Relaxed structures from a DFT study of the reaction Si-O + HBr → Si-Br + H-O of one molecule with one Si-O bond in borophosphosilicate glass with three B and two P to 14 Si (modelled as Si28B6P4O75)

They can include metastable forms, forms that only their symmetry keeps from distorting, and reference structures, such as a clean host or a free molecule. Many lattices were held, and may come from another functional. Learned potentials proposed many of the starting structures, and made any amorphous part.

A cell of the film after the reaction (6 B, 1 Br, 1 H, 75 O, 4 P and 28 Si atoms), relaxed in r2SCAN+rVV10:
115
Lattice="11.5217 0.0742 -0.0318 0.0749 11.6752 -0.374 -0.0308 -0.3733 11.58" pbc="T T T"
O 6.308 11.329 0.135
O 2.048 3.402 0.239
O 3.822 10.461 0.245
Si 3.614 3.794 0.337
O 3.848 5.406 0.285
Si 8.461 8.241 0.264
Si 7.226 0.928 0.377
O 1.746 6.677 0.421
Si 0.307 0.801 0.455
O 9.128 9.687 0.486
O 4.023 7.85 0.566
O 11.147 11.371 0.832
P 3.226 6.678 0.922
O 8.628 0.595 1.108
O 9.384 5.219 1.078
Si 5.037 11.061 1.101
O 6.546 2.181 1.173
Si 9.61 11.031 1.23
B 1.18 3.236 1.294
O 0.408 2.122 1.383
O 8.312 7.554 1.726
O 4.214 3.375 1.769
H 5.117 7.943 1.773
O 4.448 0.825 2.027
Si 5.255 2.212 2.157
O 1.143 4.187 2.27
Si 8.798 6.108 2.295
O 5.568 10.251 2.369
O 3.112 6.459 2.467
O 5.562 7.912 2.662
O 9.537 10.872 2.836
O 7.521 5.359 2.928
B 5.825 9.155 3.136
O 10.004 6.34 3.339
O 5.307 5.357 3.618
O 5.683 2.473 3.695
Si 3.805 5.826 3.825
B 6.565 5.872 3.767
Si 1.421 4.026 3.858
O 1.477 2.456 4.183
O 2.881 4.584 4.23
Br 2.896 9.769 4.182
Si 10.343 11.119 4.214
O 0.03 0.312 4.341
O 6.382 9.317 4.383
O 0.301 4.826 4.686
O 6.905 6.757 4.739
Si 10.53 5.859 4.782
O 10.925 9.725 4.794
O 4.547 0.654 4.9
O 6.971 1.001 5.133
P 5.621 1.787 5.091
O 3.664 6.887 5.074
Si 0.914 1.347 5.19
Si 7.136 8.228 5.324
O 8.707 8.552 5.323
Si 3.542 11.468 5.391
O 9.336 5.042 5.484
O 10.951 7.181 5.622
O 9.32 0.134 5.702
Si 10.244 8.627 5.761
O 2.138 0.673 6.002
O 5.386 2.694 6.203
Si 8.17 1.127 6.252
O 11.492 2.131 6.255
O 8.626 2.664 6.295
P 4.116 6.614 6.558
O 5.276 5.748 6.73
Si 9.079 4.129 6.79
O 4.171 11.011 6.789
O 6.707 8.371 6.884
O 4.352 8.044 7.148
O 2.828 6.088 7.28
O 10.397 9.108 7.294
O 1.603 3.821 7.37
Si 0.223 3.036 7.534
O 7.566 0.564 7.622
O 10.502 4.113 7.603
O 7.991 4.862 7.712
B 5.659 8.135 7.706
Si 2.628 4.744 8.192
O 10.963 -0.125 8.502
O 3.963 3.943 8.482
Si 10.271 10.13 8.512
Si 4.569 -0.212 8.647
O 4.738 1.387 8.637
O 6.077 10.789 8.616
O 9.424 1.843 8.89
O 0.395 2.078 8.876
O 8.739 10.461 8.899
O 5.772 8.026 9.043
Si 7.45 -0.136 9.064
P 10.705 1.243 9.236
Si 4.915 2.874 9.207
O 6.425 3.411 9.244
Si 7.432 4.665 9.21
O 3.536 10.964 9.326
O 1.994 5.197 9.602
O 6.705 5.994 9.765
O 11.11 9.562 9.76
O 0.454 7.315 9.913
B 6.52 7.333 9.947
B 0.658 8.657 10.002
O 8.719 4.406 10.17
O 1.896 9.126 10.301
O 7.393 0.822 10.379
Si 0.966 5.946 10.57
Si 2.77 10.444 10.641
O 10.858 0.943 10.74
O 4.401 2.737 10.747
O 11.237 5.044 10.823
O 9.386 6.878 10.973
O 7.033 7.999 11.035
Si 9.659 5.276 11.13
O 1.711 -0.042 11.514

A cell of the film with the gas or its products, at a minimum along the reaction's path (6 B, 1 Br, 1 H, 75 O, 4 P and 28 Si atoms), relaxed in r2SCAN+rVV10:
115
Lattice="11.5217 0.0742 -0.0318 0.0749 11.6752 -0.374 -0.0308 -0.3733 11.58" pbc="T T T"
O 2.014 3.415 0.209
Si 3.609 3.664 0.332
O 4.248 7.725 0.327
Si 8.501 8.158 0.256
O 3.768 10.476 0.273
O 6.306 11.121 0.254
Si 7.16 0.758 0.4
O 3.989 5.245 0.372
O 1.928 6.614 0.36
Si 0.272 0.815 0.483
O 9.176 9.595 0.493
P 3.433 6.634 0.823
O 11.114 11.389 0.858
O 8.59 0.497 1.091
O 9.509 5.152 1.1
O 6.464 2.013 1.17
Si 5.023 10.823 1.199
Si 9.597 10.958 1.227
B 1.171 3.251 1.286
O 0.393 2.142 1.402
O 4.086 3.039 1.739
O 8.275 7.43 1.694
Si 5.241 2.034 2.232
O 1.167 4.191 2.274
Si 8.864 6.032 2.294
O 5.42 9.736 2.336
O 4.632 0.545 2.374
O 3.282 6.548 2.384
Br 1.375 9.013 2.375
O 9.459 10.776 2.827
O 7.622 5.24 2.966
O 10.054 6.33 3.338
H 1.513 10.051 3.341
O 5.365 5.452 3.502
O 5.719 2.565 3.691
B 6.651 5.85 3.714
B 5.324 9.82 3.7
Si 3.851 5.879 3.754
Si 1.476 4.032 3.855
O 11.347 0.511 4.167
O 1.539 2.461 4.207
O 2.948 4.619 4.159
O 4.205 10.388 4.249
Si 10.27 11.115 4.177
O 6.321 9.372 4.504
O 6.965 6.86 4.559
O 0.377 4.846 4.704
Si 10.587 5.866 4.784
O 10.976 9.8 4.815
Si 0.954 1.218 5.038
O 3.69 6.967 4.986
O 6.892 1.02 5.191
P 5.731 2.085 5.175
O 4.42 1.255 5.315
Si 7.176 8.262 5.294
O 8.736 8.632 5.255
O 2.103 0.144 5.394
O 9.404 5.035 5.496
O 10.969 7.218 5.597
Si 3.665 -0.15 5.651
O 9.221 0.035 5.688
Si 10.27 8.669 5.736
O 8.786 2.578 6.212
O 5.888 3.136 6.163
Si 8.16 1.102 6.254
O 0.269 1.794 6.375
P 4.167 6.64 6.459
O 5.346 5.789 6.551
Si 9.206 4.038 6.756
O 3.99 11.082 6.798
O 6.801 8.259 6.876
O 4.415 8.047 7.099
O 2.905 6.042 7.176
O 10.4 9.114 7.279
O 1.783 3.688 7.387
Si 0.395 2.902 7.528
O 10.678 3.988 7.47
O 7.592 0.593 7.659
O 8.131 4.703 7.736
B 5.724 8.073 7.68
Si 2.752 4.726 8.148
O 10.905 -0.125 8.543
O 4.82 1.418 8.525
O 4.131 4.008 8.479
Si 10.246 10.108 8.517
O 6.023 10.736 8.479
Si 4.534 -0.173 8.606
O 9.43 1.898 8.918
O 0.428 2.032 8.935
O 8.694 10.393 8.871
Si 7.4 -0.215 9.036
O 5.804 7.934 9.012
Si 4.994 2.864 9.215
Si 7.556 4.575 9.234
P 10.685 1.254 9.272
O 6.516 3.349 9.351
O 3.57 11.094 9.388
O 2.076 5.206 9.523
O 6.822 5.932 9.7
O 11.081 9.513 9.756
O 0.535 7.309 9.933
B 6.594 7.26 9.901
B 0.677 8.66 9.982
O 8.836 4.353 10.205
O 1.904 9.197 10.207
O 7.282 0.664 10.399
Si 1.082 5.932 10.546
Si 2.758 10.495 10.645
O 4.361 2.631 10.698
O 10.81 0.946 10.776
O 11.358 5.025 10.824
O 9.482 6.82 11.004
O 7.125 7.945 10.96
Si 9.782 5.228 11.153
O 1.679 -0.018 11.54

A cell of the film with the gas or its products, at a minimum along the reaction's path (6 B, 1 Br, 1 H, 75 O, 4 P and 28 Si atoms), relaxed in r2SCAN+rVV10:
115
Lattice="11.5217 0.0742 -0.0318 0.0749 11.6752 -0.374 -0.0308 -0.3733 11.58" pbc="T T T"
O 2.033 3.412 0.24
O 6.305 11.181 0.215
Si 8.479 8.159 0.259
O 3.772 10.52 0.278
Si 7.188 0.804 0.394
Si 3.621 3.708 0.354
O 3.964 5.307 0.38
O 1.817 6.526 0.409
Si 0.269 0.813 0.478
O 4.022 7.814 0.501
O 9.146 9.606 0.463
O 11.113 11.37 0.831
P 3.299 6.619 0.905
O 8.597 0.512 1.113
O 9.48 5.159 1.111
O 6.498 2.063 1.167
Si 5.043 10.888 1.184
Si 9.597 10.953 1.214
B 1.19 3.232 1.315
O 0.405 2.126 1.413
H 2.596 9.057 1.621
O 8.28 7.453 1.711
O 4.135 3.117 1.761
Si 5.279 2.09 2.234
O 1.194 4.161 2.311
Si 8.848 6.044 2.308
O 5.459 9.798 2.308
O 4.649 0.608 2.353
O 3.146 6.458 2.454
Br 1.542 9.245 2.584
O 9.478 10.747 2.811
O 7.589 5.27 2.968
O 10.044 6.321 3.352
O 5.326 5.471 3.5
O 5.76 2.59 3.701
B 6.614 5.867 3.72
B 5.383 9.869 3.677
Si 3.808 5.844 3.808
Si 1.477 3.99 3.895
O 11.354 0.481 4.193
O 1.537 2.419 4.223
O 2.946 4.567 4.247
O 4.284 10.44 4.245
Si 10.284 11.074 4.167
O 6.39 9.396 4.455
O 6.916 6.864 4.582
O 0.362 4.809 4.716
Si 10.579 5.838 4.793
O 10.979 9.736 4.771
O 3.653 6.951 5.021
Si 0.967 1.175 5.063
O 6.898 1.006 5.184
P 5.758 2.096 5.182
O 4.43 1.295 5.324
Si 7.173 8.271 5.293
O 8.744 8.579 5.281
O 2.134 0.143 5.452
O 9.386 5.007 5.486
O 10.974 7.179 5.62
Si 3.7 -0.13 5.656
O 9.218 -0.023 5.68
Si 10.283 8.636 5.737
Si 8.174 1.067 6.24
O 8.813 2.538 6.196
O 5.941 3.14 6.174
O 0.275 1.766 6.394
P 4.138 6.647 6.495
O 5.318 5.797 6.591
Si 9.206 4.005 6.745
O 4.061 11.082 6.792
O 6.765 8.302 6.866
O 4.386 8.06 7.117
O 2.878 6.06 7.224
O 10.427 9.126 7.267
O 1.775 3.69 7.384
Si 0.395 2.891 7.527
O 10.678 3.976 7.457
O 7.597 0.577 7.649
O 8.135 4.67 7.726
B 5.701 8.099 7.68
Si 2.728 4.724 8.167
O 4.112 4.012 8.486
Si 10.267 10.108 8.514
O 6.043 10.758 8.53
Si 4.552 -0.174 8.616
O 10.929 -0.123 8.56
O 4.798 1.423 8.556
O 9.437 1.892 8.9
O 0.432 2.043 8.95
O 8.715 10.396 8.871
Si 7.428 -0.201 9.046
O 5.799 7.964 9.014
Si 4.978 2.875 9.224
Si 7.54 4.572 9.215
P 10.692 1.259 9.277
O 6.5 3.352 9.339
O 3.561 11.063 9.366
O 2.049 5.177 9.551
O 6.817 5.946 9.648
O 11.096 9.502 9.752
B 6.587 7.266 9.886
O 0.533 7.295 9.951
B 0.681 8.645 10.002
O 8.786 4.34 10.222
O 1.908 9.178 10.254
O 7.339 0.702 10.396
Si 1.031 5.897 10.556
Si 2.754 10.499 10.637
O 4.372 2.675 10.722
O 10.798 0.967 10.786
O 11.3 4.994 10.792
O 9.448 6.813 11.001
O 7.084 7.918 10.983
Si 9.737 5.218 11.156
O 1.67 -0.012 11.508

A cell of the film with the gas or its products, at a minimum along the reaction's path (6 B, 1 Br, 1 H, 75 O, 4 P and 28 Si atoms), relaxed in r2SCAN+rVV10:
115
Lattice="11.5217 0.0742 -0.0318 0.0749 11.6752 -0.374 -0.0308 -0.3733 11.58" pbc="T T T"
O 2.218 3.227 -0.015
Si 8.44 8.233 0.143
O 3.955 10.437 0.053
Si 3.756 3.65 0.315
O 1.908 6.693 0.292
O 6.466 11.215 0.318
Si 0.322 0.701 0.353
O 3.922 5.258 0.427
O 4.252 7.725 0.402
O 9.103 9.672 0.431
Si 7.292 0.893 0.631
P 3.377 6.659 0.841
O 11.137 11.333 0.801
B 1.267 3.183 0.983
O 0.444 2.112 1.141
Si 5.099 10.828 1.092
O 9.487 5.292 1.182
Si 9.636 10.933 1.274
O 8.688 0.585 1.369
O 6.547 2.061 1.486
O 8.061 7.515 1.552
O 4.104 3.041 1.764
O 1.213 4.22 1.875
O 5.371 9.72 2.224
O 4.582 0.504 2.264
Si 5.174 1.997 2.35
Si 8.685 6.191 2.263
O 3.136 6.593 2.4
O 9.564 10.569 2.847
O 7.466 5.338 2.895
Br 1.89 11.557 3.016
O 9.725 6.643 3.402
Si 1.273 4.193 3.491
O 5.226 5.382 3.475
B 6.474 5.903 3.643
B 5.432 9.77 3.583
Si 3.701 5.783 3.706
O 5.369 2.373 3.91
O 2.801 4.471 3.948
O 0.776 2.757 3.977
O 0.373 5.324 4.157
O 6.615 9.527 4.209
O 4.326 10.041 4.332
Si 9.975 11.105 4.311
O 6.709 6.971 4.449
O 10.697 0.822 4.491
Si 0.673 1.302 4.605
Si 10.508 6.006 4.657
O 3.526 6.782 4.993
O 10.868 9.933 5.032
Si 7.143 8.343 5.159
O 8.724 8.514 5.235
O 9.57 4.874 5.332
O 8.753 11.494 5.29
O 3.997 0.883 5.381
P 5.177 1.918 5.392
H 1.685 10.312 5.404
Si 3.85 10.994 5.54
O 6.44 1.024 5.628
O 10.93 7.241 5.633
Si 10.197 8.666 5.827
O 2.37 10.594 6.022
O 8.601 2.466 6.139
O 1.093 1.426 6.158
O 5.008 3.038 6.3
Si 7.89 1.037 6.386
P 4.115 6.567 6.438
O 5.352 5.8 6.535
Si 9.41 3.811 6.562
O 6.652 8.447 6.697
O 10.959 3.448 6.9
O 4.747 10.896 6.871
O 4.307 8.025 6.971
O 2.917 5.978 7.246
Si 0.773 2.558 7.266
O 2.008 3.55 7.372
O 10.18 9.009 7.398
B 5.62 8.129 7.515
O 8.613 4.608 7.706
O 7.648 0.635 7.919
Si 2.798 4.663 8.21
O 10.764 -0.158 8.315
O 4.871 1.448 8.629
Si 10.238 10.104 8.558
Si 4.747 -0.166 8.731
O 0.616 1.779 8.714
O 4.184 4.095 8.729
O 5.762 7.957 8.84
O 9.623 2.053 8.878
O 6.157 10.873 9.007
P 10.781 1.204 9.113
O 6.67 3.417 9.085
Si 7.762 4.609 9.078
O 8.783 10.466 9.15
Si 5.151 2.918 9.239
O 3.533 11.073 9.215
O 7.058 6.048 9.291
Si 7.533 -0.09 9.355
O 1.961 5.127 9.495
B 6.679 7.312 9.629
O 11.267 9.6 9.685
O 0.503 7.298 9.842
B 0.773 8.63 9.888
O 2.042 9.056 10.118
O 8.805 4.407 10.3
Si 1.045 5.939 10.513
Si 2.843 10.408 10.507
O 10.918 0.77 10.586
O 7.54 0.892 10.658
O 7.148 7.984 10.726
O 4.77 2.728 10.822
O 11.332 5.052 10.88
O 9.504 6.89 11.013
Si 9.767 5.296 11.216
O 1.732 -0.188 11.492

A cell of the film with the gas or its products, at a minimum along the reaction's path (6 B, 1 Br, 1 H, 75 O, 4 P and 28 Si atoms), relaxed in r2SCAN+rVV10:
115
Lattice="11.586 -0.1033 0.2494 -0.1051 11.793 0.2544 0.2481 0.2535 11.7058" pbc="T T T"
Br 1.14 3.653 0.404
O 8.348 1.077 0.49
Si 7.257 2.288 0.483
Si 1.821 7.017 0.749
O 11.481 9.527 0.656
O 1.768 11.118 0.755
O 0.236 6.77 0.877
O 2.084 8.653 0.855
O 9.5 7.902 1.033
O 5.868 1.673 1.069
Si 5.345 10.247 1.232
O 6.942 10.561 1.279
O 7.74 3.534 1.371
B 5.881 7.588 1.394
O 5.109 8.702 1.621
O 9.594 5.34 1.763
Si 10.356 6.74 1.783
Si 1.4 0.079 1.873
O 2.7 6.352 1.931
O 11.588 0.753 1.989
O 2.574 1.108 2.197
O 4.707 11.248 2.334
Si 5.475 0.905 2.44
Si 8.898 4.024 2.39
O 6.081 6.745 2.449
O 9.922 2.792 2.536
O 9.304 0.204 3.029
Si 10.47 1.347 2.977
B 3.121 1.723 3.266
O 4.479 1.806 3.337
O 10.575 7.247 3.334
O 1.129 10.757 3.288
O 6.772 0.763 3.363
Si 2.669 6.289 3.548
O 8.211 4.407 3.797
O 1.323 7.144 3.981
Si 5.627 7.069 3.988
Si 8.074 0.188 4.076
O 4.012 6.96 4.141
O 2.516 4.833 4.18
O 2.385 2.257 4.271
O 6.053 8.553 4.423
O 10.967 1.505 4.539
P 11.407 6.575 4.48
O 11.211 5.139 4.612
B 1.498 10.545 4.576
O 6.418 6.032 4.925
O 7.73 10.494 4.9
O 2.735 10.932 5.01
Si 2.753 3.57 5.141
Si 7.465 4.829 5.152
O 8.466 1.199 5.29
O 0.587 9.959 5.409
Si 6.479 9.666 5.496
O 4.285 3.647 5.646
O 6.657 3.566 5.74
O 11.001 7.436 5.704
O 5.259 10.711 5.712
Si 9.944 1.612 5.79
B 5.443 3.094 6.126
O 8.578 5.265 6.273
Si 0.218 8.681 6.297
Si 3.744 10.736 6.268
O 1.757 3.5 6.421
O 9.969 3.045 6.511
O 10.367 0.51 6.925
O 1.537 7.999 6.897
O 6.899 8.954 6.887
O 3.649 0.161 7.04
O 5.436 2.065 7.018
O 3.498 9.342 7.024
Si 9.343 4.286 7.312
B 2.7 8.369 7.514
O 10.771 8.965 7.689
O 0.839 1.312 7.778
Si 1.686 2.708 7.823
Si 4.327 1.328 7.931
O 10.613 5.051 8.081
P 10.946 0.783 8.359
O 3.14 2.339 8.37
O 8.296 3.844 8.441
Si 7.16 9.285 8.443
O 3.108 7.676 8.599
O 8.591 10.026 8.628
O 0.84 3.674 8.812
Si 10.144 9.734 8.928
O 5.744 4.346 8.999
O 1.002 6.111 8.965
O 5.961 10.235 8.963
O 3.491 5.16 9.113
O 10.21 1.717 9.199
O 10.963 11.131 9.177
O 5.041 0.777 9.258
P 11.582 4.833 9.267
O 7.208 7.933 9.315
B 4.824 5.268 9.411
Si 2.548 6.445 9.463
Si 7.265 4.186 9.614
O 5.208 6.382 10.123
Si 5.785 11.355 10.119
O 7.664 5.59 10.343
O 10.344 8.838 10.26
O 1.936 10.032 10.291
Si 6.718 6.901 10.445
O 10.857 4.756 10.58
O 7.28 11.794 10.571
O 7.218 3.006 10.684
O 2.558 6.821 11.007
H 11.603 4.36 11.395
O 5.038 10.771 11.438
P 1.65 10.051 11.718
Si 10.275 9.358 11.791
O 9.431 10.716 11.785
O 6.702 7.608 11.885
Si 8.133 11.633 11.942

A cell of the film after the reaction (6 B, 1 Br, 1 H, 75 O, 4 P and 28 Si atoms), relaxed in r2SCAN+rVV10:
115
Lattice="11.586 -0.1033 0.2494 -0.1051 11.793 0.2544 0.2481 0.2535 11.7058" pbc="T T T"
O 8.561 1.185 0.313
Si 7.651 2.5 0.337
O 0.072 9.735 0.415
O 8.666 3.771 0.74
O 2.248 8.603 0.654
Si 1.751 7.032 0.788
O 1.992 11.069 0.941
Si 5.529 10.506 1.042
O 0.183 7.088 1.079
O 7.14 10.707 1.099
O 9.523 8.281 1.279
O 6.428 2.316 1.367
B 5.745 7.821 1.354
Br 0.202 3.971 1.45
O 5.205 9.051 1.662
O 0.048 0.724 1.78
O 9.501 5.701 1.902
O 4.929 11.761 1.871
O 2.614 6.316 1.953
Si 10.307 7.052 1.995
Si 9.497 4.072 2.329
O 5.796 6.871 2.319
Si 1.375 11.811 2.269
O 2.588 1.115 2.356
Si 5.722 1.243 2.366
O 9.558 2.417 2.611
Si 10.421 1.12 2.981
O 4.58 2.03 3.195
O 9.235 11.683 3.259
O 6.811 0.708 3.394
B 3.255 1.723 3.354
O 1.208 10.698 3.42
O 8.326 4.279 3.501
Si 2.564 6.097 3.557
O 10.549 7.435 3.583
Si 5.505 6.932 3.92
O 2.342 4.605 4.098
O 1.267 6.977 4.06
O 3.934 6.639 4.19
Si 7.964 11.73 4.259
O 10.928 1.332 4.536
O 2.634 2.068 4.518
O 10.996 5.099 4.522
O 5.756 8.379 4.545
O 6.511 5.904 4.612
P 11.334 6.516 4.579
O 7.572 10.219 4.628
B 1.477 10.395 4.716
Si 7.55 4.689 4.835
Si 2.773 3.524 5.214
O 8.484 0.756 5.345
O 2.692 10.696 5.252
O 6.662 3.455 5.417
O 0.483 9.773 5.424
Si 6.395 9.514 5.461
O 4.304 3.848 5.635
Si 9.9 1.376 5.792
O 5.251 10.608 5.805
O 11.08 7.199 5.946
B 5.455 3.166 5.975
O 8.59 5.124 6.029
Si 0.351 8.501 6.396
O 9.733 2.815 6.47
O 1.772 3.491 6.497
Si 3.775 10.668 6.455
O 1.812 7.954 6.772
O 7.019 8.871 6.808
O 10.483 0.367 6.938
O 5.408 2.176 6.909
O 3.712 0.205 7.078
Si 9.256 4.185 7.163
O 3.599 9.38 7.42
B 2.729 8.387 7.704
O 0.886 1.282 7.837
Si 4.377 1.425 7.898
Si 1.678 2.712 7.913
O 10.614 4.816 7.883
O 11.089 8.73 7.942
O 8.14 4.007 8.313
Si 7.274 9.288 8.339
P 11.012 0.675 8.377
O 3.161 2.366 8.426
O 8.784 9.836 8.562
O 6.193 10.429 8.715
O 0.777 3.615 8.931
O 2.786 7.764 8.902
O 5.603 4.4 9.03
O 0.772 6.032 8.975
Si 10.308 9.6 9.015
O 3.339 5.201 9.095
O 5.227 0.929 9.169
O 10.202 1.57 9.194
O 11.091 11.028 9.19
P 11.364 4.714 9.255
O 7.075 8.009 9.283
B 4.673 5.339 9.397
Si 7.165 4.307 9.542
Si 2.286 6.377 9.532
Si 5.999 11.479 9.923
O 5.044 6.475 10.082
O 7.495 5.697 10.337
O 2.1 10.33 10.306
O 10.46 4.687 10.407
Si 6.546 7.015 10.421
O 10.423 8.801 10.419
O 7.493 11.914 10.384
O 7.296 3.11 10.606
O 2.255 6.5 11.124
O 5.273 10.808 11.21
H 9.478 4.381 11.667
P 1.825 10.137 11.719
O 9.673 10.909 11.659
O 6.499 7.806 11.815
Si 8.335 11.759 11.756
Si 10.413 9.513 11.873

A cell of the film with the gas or its products, at a minimum along the reaction's path (6 B, 1 Br, 1 H, 75 O, 4 P and 28 Si atoms), relaxed in r2SCAN+rVV10:
115
Lattice="11.6022 -0.2262 0.2442 -0.2275 11.764 -0.137 0.246 -0.1383 11.7051" pbc="T T T"
O 1.498 8.818 -0.058
Si 5.789 8.591 0.048
B 4.66 1.169 0.146
O 8.325 1.531 0.237
O 10.749 0.538 0.334
O 4.783 9.831 0.278
O 5.167 7.177 0.545
O 9.764 3.628 0.615
O 8.359 10.817 0.661
Si 10.15 5.162 0.919
O 7.167 8.795 0.863
Si 9.282 0.493 1.017
O 2.514 3.198 1.032
O 0.084 5.493 1.187
O 4.694 0.581 1.386
P 1.873 9.092 1.417
B 7.907 9.79 1.425
O 2.529 10.518 1.432
Si 4.163 10.765 1.43
O 4.277 4.923 1.577
O 6.833 5.591 1.813
Si 5.302 6.166 1.806
P 3.013 4.123 2.035
O 9.202 5.805 2.046
O 2.714 8.05 2.004
O 0.486 9.257 2.132
B 0.828 5.859 2.276
B 7.934 6.202 2.354
O 9.37 0.907 2.595
O 2.023 5.228 2.563
O 8.217 9.763 2.748
O 4.893 10.321 2.793
O 0.389 6.798 3.165
O 5.004 6.832 3.225
O 7.774 7.222 3.238
O 3.462 3.446 3.375
Si 0.032 8.348 3.446
Si 8.499 8.565 3.792
O 10.069 8.294 3.887
P 8.993 0.802 4.109
O 7.423 0.892 4.11
Si 4.451 10.233 4.338
O 2.859 10.448 4.376
O 9.403 2.208 4.703
O 0.763 8.938 4.732
O 9.353 11.451 4.702
O 5.3 2.253 4.809
Si 3.791 2.819 4.832
Si 4.906 7.216 4.772
O 4.846 8.813 4.96
Si 6.24 1.01 5.238
O 2.82 1.599 5.231
O 0.26 1.98 5.171
O 7.826 8.836 5.236
O 5.193 11.395 5.169
O 3.551 6.547 5.339
Si 1.71 10.018 5.433
O 1.282 5.017 5.469
O 6.226 6.756 5.615
Si 10.496 2.447 5.904
O 3.646 4.004 5.936
O 0.996 11.394 5.889
Si 1.433 1.228 5.985
O 10.64 4.063 6.029
B 11.589 5.034 6.064
Si 2.755 5.366 6.073
Si 7.416 7.658 6.271
O 11.256 6.313 6.469
O 8.83 6.833 6.538
O 6.852 1.282 6.695
O 2.433 9.265 6.655
Br 7.531 4.283 6.929
H 6.175 3.858 7.006
O 10.057 1.846 7.326
P 10.183 7.142 7.268
O 10.548 8.542 7.401
O 1.387 1.836 7.484
O 2.539 5.793 7.604
O 6.895 8.195 7.687
Si 2.955 9.329 8.161
Si 6.818 1.056 8.29
O 4.384 8.621 8.303
O 5.685 -0.039 8.65
O 10.057 6.369 8.646
O 3.016 10.872 8.631
O 8.271 0.576 8.77
Si 9.721 1.288 8.797
O 3.627 1.692 8.782
Si 5.743 7.899 8.773
Si 2.082 2.185 8.9
O 5.488 6.31 8.968
O 6.395 2.393 9.098
Si 2.164 5.354 9.114
O 1.864 8.623 9.106
O 2.019 3.757 9.155
Si 4.225 0.267 9.273
O 10.756 0.189 9.368
O 0.762 5.986 9.565
O 9.722 2.545 9.84
B 4.711 5.54 9.788
O 3.39 5.858 10.034
Si 10.945 6.482 10.021
O 1.335 1.429 10.118
O 6.301 8.446 10.175
O 5.207 4.402 10.316
Si 0.912 9.098 10.306
O 0.592 10.652 10.354
Si 6.195 3.168 10.506
O 11.156 8.017 10.47
Si 11.768 0.124 10.634
O 4.273 0.296 10.882
O 7.645 3.666 11.033
O 10.146 5.778 11.215
Si 8.991 2.808 11.269
O 5.568 2.184 11.622

A cell of the film with the gas or its products, at a minimum along the reaction's path (6 B, 1 Br, 1 H, 75 O, 4 P and 28 Si atoms), relaxed in r2SCAN+rVV10:
115
Lattice="11.6022 -0.2262 0.2442 -0.2275 11.764 -0.137 0.246 -0.1383 11.7051" pbc="T T T"
O 1.351 9.143 0.004
Si 5.949 8.46 0.135
O 10.612 0.361 0.272
O 9.983 3.772 0.333
O 4.908 9.671 0.348
O 8.389 1.691 0.444
O 2.27 3.64 0.46
O 5.335 7.05 0.646
O 8.125 10.924 0.916
O 7.306 8.719 0.967
Si 9.245 0.502 1.114
Si 10.162 5.205 1.06
O 4.964 0.472 1.269
O 0.041 5.625 1.423
P 1.95 9.117 1.418
O 2.729 10.48 1.546
Si 4.367 10.688 1.461
O 4.215 4.846 1.563
B 7.921 9.758 1.597
P 2.867 4.07 1.712
O 2.748 7.93 1.722
Si 5.263 6.034 1.912
O 6.74 5.353 2.06
O 9.101 5.353 2.256
O 0.675 9.267 2.316
B 0.908 5.85 2.452
B 7.893 5.933 2.508
O 2.005 5.023 2.634
O 9.625 0.855 2.662
O 3.199 2.848 2.66
O 5.111 10.305 2.844
O 8.344 9.63 2.887
O 7.839 7.078 3.239
O 4.888 6.749 3.301
O 0.704 6.814 3.405
Si 0.192 8.342 3.599
O 10.202 8.092 3.898
Si 8.623 8.358 3.851
O 5.288 1.683 4.017
O 7.644 0.693 4.104
Si 3.977 2.626 4.079
P 9.207 0.711 4.16
O 4.517 4.129 4.376
Si 4.685 10.124 4.394
O 3.086 10.309 4.401
O 9.504 2.144 4.755
O 9.617 11.399 4.769
Si 4.959 7.095 4.86
O 0.805 9.053 4.893
Si 6.304 0.917 5.006
O 5.087 8.697 5
O 2.993 1.901 5.14
O 0.409 1.972 5.137
H 5.205 4.204 5.052
O 8.011 8.519 5.338
O 5.455 11.246 5.272
Si 1.911 10.058 5.488
O 6.285 6.503 5.632
O 3.598 6.623 5.613
O 1.44 4.997 5.827
Si 1.681 1.375 5.934
Si 10.648 2.419 5.894
O 1.365 11.527 5.868
O 10.776 4.031 5.972
B 0.094 5.203 6.021
O 6.629 1.759 6.361
Si 7.453 7.398 6.364
Si 2.766 5.62 6.545
O 2.587 9.274 6.723
O 11.259 6.191 6.763
O 8.737 6.434 6.817
O 10.22 1.868 7.336
Br 4.218 4.081 7.26
O 1.603 1.958 7.434
P 10.08 6.946 7.485
O 10.264 8.385 7.467
O 6.834 8.052 7.691
O 2.255 6.265 7.93
Si 6.68 1.458 7.968
Si 3.038 9.446 8.249
O 5.456 0.477 8.309
O 8.081 0.749 8.336
O 4.495 8.835 8.538
O 2.997 11.034 8.548
Si 9.575 1.258 8.677
O 6.516 2.779 8.898
O 10.049 6.301 8.935
Si 5.768 7.905 8.888
Si 1.889 2.379 8.973
O 1.71 3.967 9.114
O 5.335 6.366 9.088
O 1.941 8.746 9.197
O 10.421 0.043 9.324
Si 4.152 0.439 9.254
O 3.389 1.859 9.298
Si 2.011 5.53 9.377
O 9.559 2.436 9.794
B 4.645 5.547 9.942
O 0.84 1.672 9.97
O 0.707 6.16 10.065
O 0.638 10.845 10.113
O 3.331 5.796 10.252
Si 10.876 6.666 10.312
O 6.501 8.325 10.261
Si 0.895 9.288 10.281
Si 6.28 3.256 10.447
O 11.107 8.255 10.441
Si 11.535 0.152 10.505
O 5.246 4.462 10.481
O 4.564 0.079 10.771
O 7.703 3.737 11.064
Si 9.043 2.857 11.267
O 5.733 2.062 11.398
O 10.078 6.179 11.621
B 5.174 0.866 11.709
